Calculated properties

Within HSE06 hybrid DFT, pyrite-type SiN₂ is found to have a theoretical band gap of 6.8 eV.
monoclinic WMoMg₂Se₈ (C2, monoclinic) was studied in HSEsol, where its theoretical band gap equals 0.4 eV.
Pt2InF8 (C2/m) (+3% biaxial strain in the (010) plane) was studied in r²SCAN+SOC, where its theoretical band gap equals 0.0 eV.
Within TASK, rhombohedral LaBr₂I (R3̄m, rhombohedral) is found to have a theoretical band gap of 2.8 eV.